Simulation summary

Task: estimate the OFR2 result for Ag3Al (C2/m, No. 12) (remark: doubtful: it includes the strain energy of another functional's geometry).
Answer: E_f -0.05 eV/atom

Q: What does DFT-r2SCAN give for AuCuSn2 (R-3, No. 148)?
A: The E_f is -0.06 eV/atom.

Q: What does DFT-r2SCAN give for a v(Se) (q = 0) center (site 1 of 3) in Sc6ZnSe5 (C2/m, No. 12) (36-atom cell, μ_i = μ_i(pure element))?
A: The formation energy is 4.51 eV.

Q: What does DFT-HSE06 give for the (110) ZrTiSi4 surface (Pmma, No. 51) (7.6 Å slab)?
A: The D(E) averaged from about 0.2 eV below to about 0.2 eV above E_F is 0.251 states/eV per atom.

Task: estimate the MACE-MPA-0 (machine-learned potential) result for Hf7ZrC2N2 (C2, No. 5).
Answer: shear sound speed (polycrystalline) 2.691 km/s and Debye temperature Θ_D from the average sound velocity 354.0 K

Q: What does MS2 give for AgPdAu2Sn16 (P2) (remark: doubtful: it includes the strain energy of another functional's geometry)?
A: The mixing energy relative to PdAuSn8 and AgAuSn8 in the P2/c structure is -0.463 meV/atom.

Task: estimate the DFT-PBEsol result for a Cr(Mn) center in LiMnO4 (Cmcm, No. 63) (doped with 16.7% chromium).
Answer: net magnetic moment of the simulation cell (spin only) 0.998 μ_B and maximum spin magnetic moment on a single atom 0.306 μ_B

Q: What does DFT-PBEsol give for a Se(P) center (site 2 of 6) in Ga2B2P3Sb (P1, No. 1) (1 out of 12) (remark: doubtful)?
A: The substitution energy is 0.97 eV.

Task: estimate the N12 result for a Ti(Cr) center in Hf2CrSi2 (P4/mbm, No. 127) (1 out of 6).
Answer: D(E) averaged from about 0.4 eV below to about 0.4 eV above E_F 0.553 states/eV per atom

Task: estimate the DFT-r2SCAN result for a neutral Zr interstitial in Zr4ZnGa (I422) (24-atom cell).
Answer: D(E) averaged from about 0.4 eV below to about 0.4 eV above E_F 0.797 states/eV per atom

Q: What does DFT-PBEsol give for the (100) surface of Ag5Cu3 (I4mm) (7.9 Å film)?
A: The workfunction is 4.43 eV.

Task: estimate the rVV10 result for a sheet of PdSnS4 (P2/m) (1 layer).
Answer: cleavage energy E_cl 0.44 J/m2